Formula  Space group  Case  Method  Remark  Theoretical E_g [eV]
WSeTe  No. 186  two-dimensional (2D) nanosheet, 3-layer stack  HSE06@PBE  doubtful: the step to a band edge, which was taken from another method's bands, may not hold here  0.75